Ni2AuZn(100) surface (No. 59), 10.6 Å thick film / HSE06 / computed band gap 0.00 eV